Calculated properties

According to PBEsol, the (111) surface of TbCu₂In (space group Fm3̄m, no. 225) has a specific surface energy of 1.45 J/m2.

At the r2SCAN level, GaAlO₃ (space group R3̄, no. 148) shows a D_calc of 5.30 g/cm^3, a formation energy with respect to competing phases of 13 meV per atom and a cohesion energy of 5.68 eV/atom.

According to HSE06, on the structure from r2SCAN, of the electrons alone, at long wavelengths, ordered Ga₀.₇₅Al₀.₂₅N (space group Pm, no. 6) has a birefringence Δn calculated with HSE06 of 0.031 and a HSE06 refractive index of 2.206.

According to HSE06, CaCd₇O₈ (space group P6̄m2, no. 187) has an atomic volume of 15.4 A^3/atom.

According to r2SCAN, La₃CS₂ (space group Fddd, no. 70) has a bulk modulus B of 87 GPa.

At the r2SCANh level, Ag2Ga2Se3S (space group C2) shows a net magnetization of 0.00 Bohr magnetons per atom.

At the r2SCAN+rVV10 level, NaZn₄As₃ (space group R3̄m, no. 166) shows a formation enthalpy of -0.34 eV/atom.

At the r2SCAN level, the (210) surface of beta-Mn-type W₃Al₂C shows a specific surface energy of 2.38 J/m2.

According to r2SCAN, MnFeAl (space group P63/mmc) has a net magnetization of 1.98 Bohr magnetons per atom.

At the AMSET (on r2SCAN's bands) level, ZnCN2 (space group R-3m) shows an electron drift mobility in the photodiode of 19.0 cm2/V·s and a hole mobility in the photodiode of 11.1 cm2/V·s.

According to r2SCAN, NdRe₂Ge₂ (space group Imma, no. 74) (remark: 4f moments left out) has a net magnetization of 0.00 Bohr magnetons per atom.

According to r2SCAN+DMFT at 600 K with a fixed double counting, L10 MnGa (space group P4/mmm, no. 123) has a relative change in resistivity for a tenfold reduction in the assumed scattering rate of 2 %, a DMFT-calculated S²/ρ in the PM phase at 600 K of 0.0 μW/(cm K²) and a DMFT electronic thermal conductivity κe at 600 K of 8.14 W/mK.

At the r2SCAN level, Mg₂GaSbO₆ (space group R3, no. 146) shows a dh of 0.95 pC/N, a lowest principal piezoelectric d coefficient (E ∥ polar axis) of -0.4 pC/N, a largest shear piezoelectric strain constant of 6.2 pC/N and a max. thickness-shear k² of 3.2 %.

According to phonons at Γ and the response to a field (r2SCAN+rVV10), ZrOTe (space group P4/nmm) has a relative permittivity εr (static, AMSET input) of 19.7 and an effective polar optical phonon energy ħω_po of 38 meV.

At the HSE06 level, Ca₂ZnAsN (space group Imma, no. 74) shows a D_calc of 4.22 g/cm^3 and a formation energy with respect to competing phases of 64 meV per atom.

According to r2SCAN, MgPd6Ga (space group Cmmm) has a G of 44 GPa and an elastic modulus (E) of 120 GPa.

At the G0W0@r2SCAN level, YNi₂B₂C (space group I4/mmm, no. 139) shows an inelastic lifetime τ of 2 eV electrons in the G0W0 approximation of 7.0 fs, a G0W0 electron inelastic mean free path at 2 eV of 4.5 nm, a G0W0 electron inelastic mean free path at 5 eV of 1.4 nm, a G0W0 hole lifetime at 2 eV of 6.5 fs and an inelastic scattering length of holes at 2 eV in the G0W0 approximation of 1.24 nm.

According to r2SCAN+rVV10, the (112̄6) surface of ordered Mg₀.₈Zn₀.₂Te (space group R3m, no. 160) has a specific surface energy of 0.61 J/m2.

According to r2SCAN, the (111̄) surface of Ba₆AgO₂ (space group C2/c, no. 15) (remark: perhaps lowered by a distortion) has a specific surface energy of 0.26 J/m2.

At the r2SCAN level, CaNbN2 (space group R-3m) shows a net magnetization of 0.00 Bohr magnetons per atom.

At the r2SCAN, quasi-harmonic to first order level, CrGeO4 (space group Cmmm) shows a r2SCAN-calculated average linear thermal expansivity at T = 300 K of 5.5 ×10⁻⁶ K⁻¹, a mean linear CTE (300–1000 K, r2SCAN) of 6.9 ×10⁻⁶ K⁻¹, a mode-averaged Grüneisen parameter at 300 K calculated with the r²SCAN functional of 1.22 and a r2SCAN thermal pressure coefficient at 300 K of 3.79 MPa/K.

At the r2SCAN level, SrSn3 (space group R-3m) shows a formation enthalpy of -0.39 eV/atom.

At the r2SCAN+rVV10, from the Fermi surface level, Hf₂Te₃ (space group R3̄, no. 148) shows an average unscreened plasma frequency of 2.70 eV.

According to G0W0@r2SCAN, CaSbO2Cl (space group P21/m) has a G0W0 Fermi surface complexity factor for holes of 1.8, a G₀W₀ quasiparticle hole mass in the direction of smallest mass of 1.03 m_0, a maximum directional hole effective mass (G₀W₀) of 2.54 m_0, an assured Fermi surface complexity factor for holes from G0W0 of 1.8 and an assured hole density-of-states effective mass (G0W0) of 2.12 m_0.

According to r2SCAN+rVV10, AgIn₂AsSe₂ (space group I4̄m2, no. 119) has a net magnetization of 0.00 Bohr magnetons per atom.

At the HSE06 level, BaPb₃Te₄ (space group Cmmm, no. 65) shows a calculated smallest valence-to-conduction band separation at the same k-point of 1.49 eV.

According to r2SCAN, SrRuO₄ (space group I4₁/a, no. 88) has a D_calc of 4.80 g/cm^3, a formation energy with respect to competing phases of -2 meV per atom and a cohesion energy of 5.05 eV/atom.

According to r2SCAN+DMFT at 600 K with no U on the anions, NiCoO₃ (space group R3̄, no. 148) has an optical spectral weight ratio SW_DMFT/SW_band (0.5 eV cutoff) of 58 %, a daylight transmittance at a film thickness of 10 nm from dynamical mean-field theory of 49.5 %, a fraction of incident solar energy absorbed by the flat metal surface in DMFT of 59 %, an optical absorption coefficient α at λ = 633 nm (DMFT) of 40.1 per μm, a DMFT reflectance at 633 nm of 39 % and an Eg from paramagnetic DMFT optics of 0.0 eV.

At the r2SCAN level, Mn₆CoRu (space group Cmmm, no. 65) shows a maximum local magnetic moment of 3.64 Bohr magnetons, a μ_0M_s of 0.96 T, an abs((N_↑ − N_↓)/(N_↑ + N_↓)) at EF of 3 % and an E(lowest non-FM order) − E(FM) of -286 meV per magnetic atom.

According to r2SCAN, the (110) surface of MnAu2 (space group I4/mmm) has a specific surface energy of 1.04 J/m2.

At the r2SCANh level, ordered Ba₀.₅Ca₀.₅TiO₃ (space group P4/mmm, no. 123) shows a calculated energy band gap of 3.09 eV.

According to HSEsol, chalcopyrite BeSiSb₂ has an atomic volume of 23.8 A^3/atom.